Calculated properties

formula  space group  case  method  remark  result  observed
ZrTi5N8  Cmmm, no. 65  -  OFR2  -  density of states N(E) averaged over approximately E_F ± 0.4 eV 0.326 states/eV per atom  -
AlZr5C6  C2/m, no. 12  -  r2SCAN meta-GGA  -  atomic volume 12.7 Å^3/atom  -
Sc2Ti2BiSb  Cmcm, no. 63  -  MACE-MPA-0 (machine-learned potential)  -  speed of sound (shear waves, polycrystal) 2.457 km s⁻¹; elastic Debye temperature θ_D 292.9 K  -
C12H8AgN5O3  C2, no. 5  pressurized to 1 GPa  rVV10  without LO-TO splitting  highest phonon wavenumber at q = 0 (without LO–TO splitting) 3154 cm^-1  -
1T-TiSe2  -  under uniaxial strain of -0.75% in the [1-100] direction  r2SCAN+D3(BJ)  -  reflectivity at 589 nm 37.44 %; refractive index at 589 nm 2.051; 589 nm extinction coefficient 1.951; refractive index at 193 nm 1.070; 193 nm extinction coefficient 1.644  unstrained TiSe2 (P-3m1): refractive index = 5.92
LaPtBiO  P4/nmm, no. 129  -  r2SCAN meta-GGA  -  density of states N(E) averaged over approximately E_F ± 0.2 eV 0.437 states/eV per atom  -
Hf3Au5  P4/mmm, no. 123  -  DFT-LDA  doubtful: it includes the strain energy of another functional's geometry  E_f -0.61 eV/atom  -
Cu2CrGaO4  P-3m1  spins parallel  r2SCANh  -  net magnetic moment μ 0.38 μB per atom  -